Simulation summary

rev-vdW-DF2 predicts that a pseudomorphic Al film on Ag(111) (remark: the same calculation in r2SCAN+rVV10 missed its lab check on wetting) has an energy per atom to add ML 1, referenced to strain-free bulk metal (negative if wetting) of -0.09 eV, a per-atom energy of added monolayer 2 with the unstrained bulk metal as zero of -0.05 eV, a per-atom energy of added monolayer 3 with the unstrained bulk metal as zero of 0.03 eV, a γ(1 ML/substrate) − γ(bare substrate), with μ_metal = E_bulk of -0.21 J/m^2, an Eb(1 ML) = (E_slab + N E_atom − EML/slab)/N of 3.44 eV and an energy per film atom to move the first monolayer from on top of the substrate to just below its top layer of -0.04 eV.
PBEsol ΔSCF on r2SCAN+rVV10 geometries predicts that a Sn atom (in C9H27N3Sn; bonded to 3 N and C, and to O of the surface) of reacted Sn(iPr)(NMe2)3 (turned into C9H27N3Sn (with H2 from the slab, on O)) on α-cristobalite SiO2(101) with 4.9 single silanols per nm² (coverage 0.61 per nm²) (remark: not checked against measurements; other products may be lower) has a core-level Sn 3d5/2 binding-energy shift (relative to Sn bonded to 3 N and C in gaseous Sn(iPr)(NMe2)3) of 1.25 eV.
B2GP-PLYP-D3(BJ)//ωB97X-D3(BJ) predicts that InCl(OH2)⁺ formation from gas-phase InCl2(OH2) (e⁻ + InCl2(OH2) → InCl(OH2)⁺ + Cl + 2e⁻) (remark: not checked against measurements) has a thermodynamic threshold energy at 0 K of 10.61 eV.
transition-state theory on r2SCAN+rVV10 gives the reaction CH3Cl(g) → CH3* + Cl* (dissociative adsorption) at two neighbouring top atoms (bare Si and bare Si) on otherwise H-covered (0001) surface of 4H-SiC (0.98 nm² cell) (remark: this method missed its lab check on barriers; a spin crossing wasn't calculated; its electronic state is in doubt) a log10 of the gas-surface reaction rate in s⁻¹ per free site at a reactant gas pressure of 1 Torr and 1100 °C of 3.9, a log10 of the gas-surface reaction rate in s⁻¹ per free site at a reactant gas pressure of 1 Torr and 1350 °C of 4.0 and a log10 of the gas-surface reaction rate in s⁻¹ per free site at a reactant gas pressure of 1 Torr and 1600 °C of 4.1.